Simulation summary

Crystal & System & Functional & Remark & Result \\
\hline
a-SiO$_2$ surface, OH coverage 4.1 nm⁻² & etch step (*O)SiF3 + HF(g) → *OH + SiF4(g) (HF breaking the last Si-O back bond, with a neighbouring group of the surface as the proton's relay; once the site has reacted with 2 HF), site with one Si atom initially bonded to three F (1.56, 1.57, 1.57 Å) and one O (1.60 Å), 1.45 nm² surface cell & ωB97M-V//r2SCAN+rVV10 & not checked against measurements; one patch of a glass that a learned potential made; one site of one small amorphous model; the surface is metastable, as it has a lower form & adsorption energy before reaction (negative if bound) -0.58 eV; reaction energy (from the separated reactants to the separated products) -0.17 eV; reaction energy (from the separated reactants to the adsorbed products, before desorption) -0.46 eV; desorption energy of the gaseous product 0.30 eV \\
CH$_3$C(C)OH* → CH$_3$C(C)O* + H* on Ru(0001) & - & harmonic transition-state theory on r2SCAN+rVV10//rev-vdW-DF2 & the same calculation in rev-vdW-DF2 missed its lab check on barriers & log10 of the forward rate constant in s⁻¹ (200 °C) 8.2; log10 of the forward rate constant in s⁻¹ (300 °C) 9.2; log10 of the forward rate constant in s⁻¹ (400 °C) 9.8; log10 of the backward rate constant in s⁻¹ (300 °C, per site at unit coverages) 5.8 \\
pristine TiN (100) facet & surface Ti atom (bonded to 5 N, and to C of the adsorbate; level with the adsorbate-free surface's top heavy atom) beside reacted hexafluorobutadiene (split into C4F5 (on Ti) and F (on Ti)), areal coverage of 0.86 per square nanometer & PBEsol ΔSCF on r2SCAN+rVV10 geometries & its lab check passed, but had no case like this; its calibration, in a metal, may not carry over; other products may be lower & core-level Ti 2p3/2 binding energy (from the Fermi level, calibrated to one measured line) 454.88 eV \\
amorphous InGaZnO$_4$ quenched at 3 K/ps & Ga atom (bonded to 4 O; 3.04 Å from the defect) at interstitial H (charge +1; as a hydroxyl; nearest metals In at 2.3 Å, Zn at 2.4 Å, Zn at 2.4 Å, Ga at 2.7 Å and In at 2.8 Å) & r2SCAN meta-GGA & not checked against measurements; a learned potential made the glass; includes a lasting rearrangement of the glass; without the cell's charged background, about 0.2 eV higher per unit of positive charge; with the core hole its sign may differ & initial-state Ga 1s binding-energy shift (relative to its element's mean in the defect-free film) 0.08 eV; initial-state Ga 1s binding-energy shift (relative to the same atom without the defect) 0.02 eV \\
Si dangling bond back-bonded to three O atoms near the Si(001)/SiO$_2$ interface, model 3 & 3.6 Å into the amorphous SiO2 from interface 2, total charge 0, reaction: Si• + NH3 → Si-NH2 + H & LC-ωPBE & one path at one site in one model; the bonds that change differ from those named; the products have a lower arrangement; not checked against measurements & energy of the final state relative to the neutral dangling bond alone and NH3 in the gas -0.12 eV \\
gaseous SeMe2 & name: dimethylselenium & B2GP-PLYP-D3(BJ)//ωB97X-D3(BJ) & - & vertical ionization energy 8.27 eV \\
Si(100)-(2×1) surface with every surface dimer terminated by one H per atom & etch step (*Si)2Si(OH)2 + H2O(g) + NH3(g) → (*Si)Si(OH)3 + *SiH + NH3(g) (H2O breaking the Si-Si back bond, with NH3 as the proton's relay; once the site has reacted with 1 H2O), A = 1.18 nm² per surface cell & rev-vdW-DF2//r2SCAN+rVV10 & not checked against measurements & co-adsorption energy of both molecules before reaction (negative if bound) -1.01 eV; reaction energy (from the separated reactants to the separated products) -0.68 eV; reaction energy (from the separated reactants to the separated products, at the best site found) -0.77 eV; reaction energy (from the separated reactants to the adsorbed products, before desorption) -1.21 eV; desorption energy of the gaseous product 0.53 eV \\
amorphous AlF3 & reaction Al* + 3 F* + 3 SiH4(g) → Al vacancy + AlH3(g) + 3 SiH3F(g) at a top Al atom (originally bonded to 5 F), 1.39 nm² cell & r2SCAN+rVV10 & this method missed its lab check on which materials etch; one site of one small amorphous model & overall reaction energy per atom removed 6.26 eV \\
zinc blende GaN with Mg on 25% of the cation sites and Ti on 25% of the cation sites & stress-free, one quasi-random Ga24Mg12Ti12N48 cell & r2SCAN+rVV10 & not checked against measurements & lattice constant a 4.564 Å \\
CH$_3$C adsorbate layer on the Al-terminated (110) surface of γ-TiAl & lateral cell area: 1.37 nm² & optB88-vdW//rev-vdW-DF2 & not checked against measurements; the surface itself rearranges & mean formation energy per adsorbate (8.8 per nm², against CH4(g) and H2(g)) 1.97 eV; mean formation energy per adsorbate (9.5 per nm², against CH4(g) and H2(g)) 2.06 eV \\
gas-phase reaction RhHI2 → RhI + HI & - & CCSD(T)//PBE0-D3(BJ) & not checked against measurements; the saddle lies below the separated products; a ground state's spin is unsure; the products need a change of spin & activation enthalpy at 298 K (one step) 150.6 kJ/mol \\
wurtzite ZnO alloyed with Li and Ga at 25% and 25% of the cation sites, respectively & fully relaxed, single Zn$_{24}$Li$_{12}$Ga$_{12}$O$_{48}$ SQS & r2SCAN+rVV10 & - & volume per cation site 22.41 Å³; c/a ratio 1.600; mean internal parameter u 0.3798 \\